CMo2 (P-3m1): calculated and measured properties

Lattice constant a
- calculated, DFT (r2SCAN): 3.052 Å
- calculated, DFT-PBE: 3.058 Å
- expt.: 3.002 Å (Mo2C type, pseudohexagonal)

Density
- calculated, DFT (r2SCAN): 9.039 g/cm³
- calculated, DFT-PBE: 8.97 g/cm³
- expt.: 9.06 g/cm³ (Mo2C type, hexagonal, x-ray)

Lattice constant c
- calculated, DFT (r2SCAN): 4.644 Å
- calculated, DFT-PBE: 4.654 Å
- expt.: 4.729 Å (Mo2C type, pseudohexagonal)